We ran r2SCAN meta-GGA on Pt15AlSi24 [No. 156] and found that its volume per atom is 16.0 Å³/atom.
We ran r2SCAN meta-GGA on ScHf4C3N2 [No. 166] and found that its volume per atom is 12.1 Å³/atom.